Computed values

| compound | case | functional | remark | O K-edge XANES peak energy (peak 5 of 5) [eV] |
|---|---|---|---|---|
| gallium zinc oxide (amorphous, 5 Ga per 1 Zn) | O atom (neighbours Ga at 1.82 Å (which has 4 O), Zn at 1.91 Å (4 O), Ga at 1.92 Å (5 O)), sample 4, generated by quenching, no defect introduced, smeared by 1 eV, energy axis anchored to the peak position measured for ZnO | r²SCAN with half a core hole | such values missed their lab check; a learned potential made the glass | 545.9 |